According to PBEsol, substitutional Al on the Ru site at the Σ7(321)[-111] symmetric tilt grain boundary in CsCl-type RuAl (1.0 at/nm² of solute) (remark: not checked against measurements) has a segregation energy from the same sort of site in bulk RuAl (negative if bound) at the most stable site of -0.65 eV.